Compound  Symmetry  Case  Theory  Remark  Result
rubidium monouranate  No. 139  at 300 kelvin  DFT (r2SCAN)  -  cubic forces at classical thermal displacements percent of harmonic 17; four phonon percent of heat carrying phonons scattering 15; tunnelling percent of conductivity 6
Sr2CaAl2As4  C2/m  holes  HSE06 + spin-orbit coupling  -  Seebeck coefficient at 300 K (doping 1e+18 per cm³) 500 μV/K; Seebeck coefficient at 300 K (doping 1e+19 per cm³) 305 μV/K; Seebeck coefficient at 300 K (doping 1e+20 per cm³) 136 μV/K; Seebeck coefficient at 300 K (doping 1e+21 per cm³) 35 μV/K
BaB2Se6  No. 64  holes  r2SCAN + spin-orbit coupling  -  highest power factor over relaxation time (300 K) 4.3 ×10¹⁰ W/(m K² s); highest power factor over relaxation time (600 K) 12 ×10¹⁰ W/(m K² s); highest power factor over relaxation time (900 K) 16 ×10¹⁰ W/(m K² s)
Ca2Ti2O5Se2  C2/m  -  hybrid DFT (HSE06)  -  electronic permittivity 4.94; refractive index 2.22; birefringence 0.140; reflectance below the gap 0.144; electronic polarisability 24.0 Å³ per formula unit
ZnMoO4  P-1  -  hybrid DFT (HSE06)  -  electronic permittivity 3.34; refractive index 1.83; birefringence 0.053; reflectance below the gap 0.086; electronic polarisability 9.01 Å³ per formula unit
ordered CdTe0.75Se0.25  No. 25  -  r2SCAN+rVV10 and r2SCAN  signs depend on the cell's orientation  piezoelectric strain coefficient (d15) 6.0 pC/N; piezoelectric strain coefficient (d24) -6.0 pC/N; piezoelectric strain coefficient (d31) 2.9 pC/N; piezoelectric strain coefficient (d32) -2.6 pC/N; piezoelectric strain coefficient (d33) -0.3 pC/N
Zn2SnTe4  No. 111  holes  HSE06 + spin-orbit coupling  -  Seebeck coefficient at 300 K (doping 1e+18 per cm³) 331 μV/K; Seebeck coefficient at 300 K (doping 1e+19 per cm³) 182 μV/K; Seebeck coefficient at 300 K (doping 1e+20 per cm³) 94 μV/K; Seebeck coefficient at 300 K (doping 1e+21 per cm³) 38 μV/K
Y3CrO6  No. 148  at 300 kelvin  r2SCAN+U  -  frequency below which heat is carried in 100 nm grains (50%) 91 cm-1; frequency below which heat is carried in 100 nm grains (90%) 208 cm-1
Ba7Fe(BO3)6  No. 148  -  r2SCAN+U  -  nearest neighbours (B–O) 1.37 Å; nearest neighbours (Fe–O) 2.04 Å; nearest neighbours (Ba–O) 2.64 Å
Mn2(PO4)F  C2/c  -  r2SCAN+U  -  formation energy -2.57 eV/atom
elpasolite Cs2NaBiF6  No. 225  electrons in the conduction band  HSE06 + spin-orbit coupling  -  Seebeck coefficient at 900 K (doping 1e+18 per cm³) -720 μV/K; Seebeck coefficient at 900 K (doping 1e+19 per cm³) -522 μV/K; Seebeck coefficient at 900 K (doping 1e+20 per cm³) -324 μV/K; Seebeck coefficient at 900 K (doping 1e+21 per cm³) -135 μV/K
Y2VO4(AsO4)  No. 119  -  DFT (r2SCAN)  signs depend on the cell's orientation  piezoelectric strain coefficient (d15) -2.6 pC/N; piezoelectric strain coefficient (d31) 0.5 pC/N
CaMo2O7  No. 4  electrons in the conduction band  r2SCAN + spin-orbit coupling  The electrons are so heavy that they may hop rather than move in bands, which the calculation assumes  highest power factor over relaxation time (300 K) 3.8 ×10¹⁰ W/(m K² s); highest power factor over relaxation time (600 K) 3.5 ×10¹⁰ W/(m K² s); highest power factor over relaxation time (900 K) 3.0 ×10¹⁰ W/(m K² s)
Sc3Co2Si3  No. 63  -  DFT (r2SCAN)  -  mean on site force constant (Sc) 127 N/m; mean on site force constant (Co) 153 N/m; mean on site force constant (Si) 175 N/m
RbZn4P3  No. 123  electrons in the conduction band  HSE06 + spin-orbit coupling  -  highest power factor over relaxation time (300 K) 5.6 ×10¹⁰ W/(m K² s); highest power factor over relaxation time (600 K) 11 ×10¹⁰ W/(m K² s); highest power factor over relaxation time (900 K) 16 ×10¹⁰ W/(m K² s)
silver fluorosulfonate  No. 4  electrons in the conduction band  HSE06 + spin-orbit coupling  -  Seebeck coefficient at 900 K (doping 1e+18 per cm³) -556 μV/K; Seebeck coefficient at 900 K (doping 1e+19 per cm³) -359 μV/K; Seebeck coefficient at 900 K (doping 1e+20 per cm³) -174 μV/K
CuMgInTe3  No. 8  electrons in the conduction band  r2SCAN + spin-orbit coupling  The undoped crystal's own electrons and holes change the coefficient by 10 μV/K or more up to 10¹⁸ per cm³ at 900 K, and the second set's often at heavier doping and lower temperature too. Those values hang on the gap, and on giving electrons and holes the same relaxation time. r2SCAN usually makes a gap too narrow. HSE06 gives these bands a gap of 1.24 eV  highest power factor over relaxation time (with a coefficient of at least 100 microvolt per K, 300 K) 4.6 ×10¹⁰ W/(m K² s)
Ag2InGaO4  No. 164  holes  HSE06 + spin-orbit coupling  -  Seebeck coefficient at 300 K (doping 1e+18 per cm³) 767 μV/K; Seebeck coefficient at 300 K (doping 1e+19 per cm³) 568 μV/K; Seebeck coefficient at 300 K (doping 1e+20 per cm³) 371 μV/K; Seebeck coefficient at 300 K (doping 1e+21 per cm³) 176 μV/K
Bi12GeO20  I23  -  DFT (r2SCAN)  -  rms displacement along one axis at 298 K (Bi) 0.095 Å; rms displacement along one axis at 298 K (Ge) 0.084 Å; rms displacement along one axis at 298 K (O) 0.109 Å
Y2Ti2O5Se2  No. 139  at 300 kelvin  DFT (r2SCAN)  -  cubic forces at classical thermal displacements percent of harmonic 16; four phonon percent of heat carrying phonons scattering 9; tunnelling percent of conductivity 8
indium monobismuthide  No. 129  -  r2SCAN+rVV10  -  mean phonon frequency (In) 86 cm-1; mean phonon frequency (Bi) 62 cm-1
YCuW2O8  No. 2  electrons in the conduction band  HSE06 + spin-orbit coupling  -  Seebeck coefficient at 300 K (doping 1e+18 per cm³) -622 μV/K; Seebeck coefficient at 300 K (doping 1e+19 per cm³) -424 μV/K; Seebeck coefficient at 300 K (doping 1e+20 per cm³) -230 μV/K; Seebeck coefficient at 300 K (doping 1e+21 per cm³) -74 μV/K
Ca2NiSi3  No. 69  -  DFT (r2SCAN)  -  plasma energy 3.4 eV; root mean square Fermi speed 0.48 ×10⁶ m/s; coupling weighted logarithmic mean phonon energy 25 meV; coupling weighted root mean square phonon energy 30 meV; lambda times mean square phonon energy 260 meV²; phonon energy below which half of lambda lies 26 meV
marcasite-type FeP2  Pnnm  holes  HSE06 + spin-orbit coupling  -  Seebeck coefficient at 300 K (doping 1e+18 per cm³) 555 μV/K; Seebeck coefficient at 300 K (doping 1e+19 per cm³) 359 μV/K; Seebeck coefficient at 300 K (doping 1e+20 per cm³) 181 μV/K; Seebeck coefficient at 300 K (doping 1e+21 per cm³) 90 μV/K
C8H4O4Sn  No. 5  -  DFT (r2SCAN)  signs depend on the cell's orientation  second-harmonic coefficient (d22) 3.03 pm/V; second-harmonic coefficient (d23) 2.48 pm/V; second-harmonic coefficient (d16) -1.25 pm/V; second-harmonic coefficient (d14) 1.04 pm/V
LiAlAs2O7  No. 5  at 300 kelvin  DFT (r2SCAN)  -  lattice thermal conductivity within one 100 nm grain (a) 4.1 W/(m K); lattice thermal conductivity within one 100 nm grain (b) 3.4 W/(m K); lattice thermal conductivity within one 100 nm grain (c) 4.5 W/(m K)
Bi2O2(SO3)  No. 1  holes  r2SCAN + spin-orbit coupling  -  Seebeck coefficient at 600 K (doping 1e+18 per cm³) 617 μV/K; Seebeck coefficient at 600 K (doping 1e+19 per cm³) 419 μV/K; Seebeck coefficient at 600 K (doping 1e+20 per cm³) 229 μV/K; Seebeck coefficient at 600 K (doping 1e+21 per cm³) 89 μV/K
As2S5  C2/c  holes  HSE06 + spin-orbit coupling  -  Seebeck coefficient at 300 K (doping 1e+18 per cm³) 625 μV/K; Seebeck coefficient at 300 K (doping 1e+19 per cm³) 427 μV/K; Seebeck coefficient at 300 K (doping 1e+20 per cm³) 232 μV/K; Seebeck coefficient at 300 K (doping 1e+21 per cm³) 79 μV/K
K2SnO2  No. 19  -  DFT (r2SCAN)  -  strongest Raman line 569 cm-1; strongest Raman line percent of area 24; strongest Raman line efficiency 76 ×10⁻⁹ per cm per sr; total Raman efficiency 320 ×10⁻⁹ per cm per sr; mean electronic permittivity 3.51
HfTi2Ni3PdAs4  No. 6  -  HSE06 + spin-orbit coupling  -  undoped Seebeck coefficient (best conducting, 300 K) -10 μV/K; undoped Seebeck coefficient (best conducting, 600 K) 3 μV/K; undoped Seebeck coefficient (best conducting, 900 K) 23 μV/K; undoped Seebeck coefficient (second, 300 K) -26 μV/K; undoped Seebeck coefficient (second, 600 K) -49 μV/K; undoped Seebeck coefficient (second, 900 K) -59 μV/K
BaCdPF  No. 129  -  DFT (r2SCAN)  -  rms displacement along one axis at 0 K (Ba) 0.039 Å; rms displacement along one axis at 0 K (Cd) 0.043 Å; rms displacement along one axis at 0 K (P) 0.053 Å; rms displacement along one axis at 0 K (F) 0.066 Å
As2Se2S  R-3m  -  r2SCAN+rVV10  has imaginary modes  most imaginary phonon frequency -52 cm-1; highest phonon frequency 286 cm-1; highest longitudinal phonon frequency at gamma 281 cm-1